First-principles data

Task: estimate the PW6B95-D3(BJ)//ωB97X-D3(BJ) result for the metathesis reaction Co(CH2CHCH2)(CO)3 + Al(C2H5)3 → Co(C2H5)(CO)3 + Al(CH2CHCH2)(C2H5)2 in the gas phase (remark: not checked against measurements; a lower saddle may exist).
Answer: 298 K enthalpy of the transition structure for elementary step 2 of 2 on the singlet PES relative to infinitely separated reactants 41.0 kJ/mol

Task: estimate the r²SCAN+rVV10 result for bare Pd(111).
Answer: work function Φ 5.3 eV

Q: What does r²SCAN+rVV10 give for the reaction GeH4(g) + H* → GeH3* + H2(g) (exchange with a surface group; the molecule's H atom bonds to the surface group's H atom, and the rest of the molecule stays on the surface) at a surface In atom on H-covered InN(0001) (H on three top atoms in four, 1.30 nm² cell) (remark: not checked against measurements)?
A: The transition-state energy relative to the adsorbed state is 0.76 eV, the E_TS relative to separated reactants is 0.22 eV and the energy barrier of the reverse surface reaction, from adsorbed products is 0.85 eV.

Q: What does HISS give for silver incorporated on the titanium sublattice in tetragonal SrTiO3 in I4/mcm (M_tot = 1 μ_B at q = 0, M_tot = 2 μ_B at q = -1) (remark: one charge is never the lowest (negative U); depends on the cell's size; may include a distortion of the host itself; such values missed their lab check)?
A: The PL band width W(0 K) for electron capture by the 0 state is 0.65 eV.

Task: estimate the ωB97M-V/C-PCM//B3LYP-D4 result for the aqueous cleavage of the Si-N bond of Si(NHSiH3)F2-NHSiH3 (a cluster model of silicon nitride) by OH⁻ with N(CH3)4⁺ (3 further explicit waters, etchant at 1 mol/L, its parts already together, associative path) (remark: this method missed its lab check).
Answer: relative Gibbs energy of the pre-reactive complex (25 °C, separated reactants as zero) 16.5 kJ/mol, free-energy difference at 25 °C (first intermediate, an adduct, minus separated reactants) -60.9 kJ/mol, relative free energy of the second transition structure (H transfer) at 25 °C, with the sum of the isolated reactants set to zero -6.7 kJ/mol, relative Gibbs energy of the adduct INT2 (25 °C, separated reactants as zero) -14.2 kJ/mol and product-complex free energy at 25 °C, referenced to the free reactants -88.7 kJ/mol

Task: estimate the rev-vdW-DF2 result for the reaction chd* → cyclo[CH2CHCHCHCHCH]* + H* on Mo(110) precovered with 10.7 F per nm² (1.12 nm² cell, chd: 1,3-cyclohexadiene) (remark: this method missed its lab check on clean surfaces' barriers; the layer rearranges into a higher form than its reference, and a lower one may exist; the layer has a lower arrangement that the search missed).
Answer: transition-state energy relative to the adsorbed reactant 0.24 eV

Task: estimate the DFT-r2SCAN result for a Ga atom (bonded to 4 O; 3.54 Å from the defect) at an O vacancy holding two H (charge 0; as two H on metals; the missing O was bonded to 2 In and 1 Ga; nearest metals Ga at 1.9 Å, In at 2.0 Å, In at 2.1 Å, In at 3.4 Å and In at 3.8 Å) in non-crystalline In-Ga oxide of metal composition In:Ga = 2:1 (remark: such values missed their lab check; a learned potential made the glass; the structure isn't a minimum in HSE06; includes a lasting rearrangement of the glass; the sign means little, as η is near 1).
Answer: ⁷¹Ga quadrupolar coupling constant C_Q -18.5 MHz and η_Q 0.91

Q: What does r²SCAN with a full core hole give for a hydroxyl's O at interstitial H (charge +1) in amorphous InGaZnO4 generated with a cooling rate of 270 K/ps (remark: such values missed their lab check; a learned potential made the glass; some sites include a lasting rearrangement of the glass)?
A: The E_centroid (O K-edge XAS, 528–548 eV, 1 eV broadening, calibrated to expt. ZnO peak, avg. of the 7 sites bonded to 2 In + 1 Zn) is 539.26 eV, the E_centroid (O K-edge XAS, 528–548 eV, 1 eV broadening, calibrated to expt. ZnO peak, avg. of the 4 sites bonded to 1 In + 1 Ga) is 539.33 eV, the E_centroid (O K-edge XAS, 528–548 eV, 1 eV broadening, calibrated to expt. ZnO peak, avg. of the 6 sites bonded to 1 In + 1 Ga + 1 Zn) is 539.61 eV, the E_centroid (O K-edge XAS, 528–548 eV, 1 eV broadening, calibrated to expt. ZnO peak, avg. of the 6 sites bonded to 1 In + 2 Zn) is 539.39 eV, the chemical shift of the O K-edge NEXAFS onset from the same atom's defect-free value, mean across 36 sites is 1.88 eV and the shift in the O K-edge onset energy relative to the same atom in the defect-free structure, lowest value among 36 sites is 1.22 eV.

Task: estimate the RPBE//rev-vdW-DF2 result for atomic H adsorbed on Al/Ni-terminated NiAl(110) precovered with 2.4 dmap per nm² (1.64 nm² cell, dmap: 1-dimethylamino-2-propoxide) (remark: the same calculation in rev-vdW-DF2 missed its lab check on clean surfaces; the layer rearranges into a lower form than its reference; the clean surface's cell may differ in width).
Answer: adsorption energy difference from the bare surface (positive if weaker) 0.00 eV

Task: estimate the r²SCAN on r²SCAN+rVV10 geometries result for La substituting for Zr paired with an O vacancy at the 180° domain wall on (100) in polar orthorhombic (Pca2₁) ZrO2 (tetragonal pattern inverted, polar layers in register, defect in charge state +1 at (0, 0, 0) and (-0.25, -0.25, 0.25) (non-polar parent cell), 3-fold O site, wall coverage 1 per 51 Å², O-crossing path for wall motion through the cation plane) (remark: not checked against measurements).
Answer: intrinsic domain-wall motion barrier (no defect) for the same wall area 0.071 eV

Q: What does DFT-HSE06 give for a pair made of zinc incorporated on the aluminum sublattice and germanium incorporated on the aluminum sublattice in AlN (most favourable atomic arrangement for each defect charge) (remark: the pair may not be bound; not checked against measurements)?
A: The lowest eigenvalue of the elastic dipole tensor in charge state -2, with the Fermi level at the VBM (positive for lattice expansion) is 13.2 eV, the intermediate principal value of the force dipole tensor (elastic dipole, positive for dilation of the crystal) in the -2 charge state, E_F at the valence band top is 20.6 eV and the most positive principal value of the elastic dipole tensor for charge state -2, Fermi level pinned at the VBM (positive for an expansive defect) is 21.5 eV.

Task: estimate the DFT-r2SCAN result for a pair made of zirconium incorporated on the hafnium sublattice and zirconium incorporated on the hafnium sublattice in monoclinic HfO2 (M_tot = 0 μ_B at q = 0, M_tot = 1 μ_B at q = -1) (remark: one charge would lose its carrier to a band; from an extrapolated curve; such values missed their lab check).
Answer: relaxation energy in charge state -1, from the equilibrium geometry of charge state 0 0.65 eV and Huang–Rhys S of the final charge state -1 after a vertical transition at the geometry of charge state 0 16

Task: estimate the r²SCAN-D4/SMD//B3LYP-D4 result for the aqueous cleavage of the Si-Si bond of SiHF-Si on an edge of a ten-atom cage cut from silicon and capped with H, as on a (100) face (a cluster model of silicon) by water (helped by NH3) (3 further explicit waters, etchant at 1 mol/L, associative path) (remark: this method missed its lab check; the change with temperature is unreliable).
Answer: log₁₀(k_TST/s⁻¹) per bond (80 °C, [etchant] = 1 M) 7.2

Q: What does DFT-HSE06 give for a pair made of zinc incorporated on the gallium sublattice and nitrogen incorporated on the oxygen sublattice in monoclinic Ga2O3 (most favourable atomic arrangement for each defect charge) (remark: the pair may not be bound; its two charges lie on unlike sites or axes; not checked against measurements)?
A: The (0/1-) defect level above the top of the valence band is 2.20 eV, the shift per unit pressure of the (0/-1) defect level measured from the valence band edge, E_T − E_V is 1 meV/GPa and the d(E_C − E_T)/dp, 0/-1 level is 45 meV/GPa.

Q: What does r²SCAN+rVV10 give for the band of the rock of CH3 bonded to Si (mixed with the antisymmetric Si-C stretch of CH3 bonded to Si; the 3rd highest in wavenumber of 3 such; one mode per cell) at the reacting site after the step O-H* + SiMe3(NC4H8) → O-SiMe2(NC4H8)* + CH4 on a-SiO2 (4.1 OH/nm²) (simulation cell of 1.5 nm²) (remark: such values missed their lab check in r2SCAN+rVV10; one small patch, and a learned potential made the glass; the product may have lower forms)?
A: The harmonic frequency is 684 cm^-1 and the harmonic freq. (deuterated, H → D) is 546 cm^-1.

Task: estimate the LDA on r²SCAN+rVV10 geometries result for a free-standing (111) slab of polar orthorhombic (Pca21) HfO2 with 6 cation layers (polar axis c, with 1 × (OH⁻ added on the positive face and H⁺ added on the negative face), doped with 1 Ti for Hf per 45 Å² cell, dopants in the outermost cation layer at the polarization's positive face) (remark: the same calculation in r2SCAN+rVV10 missed its lab check).
Answer: E_segr relative to Ti in the middle of the slab (negative means segregation is preferred) -0.350 eV per Ti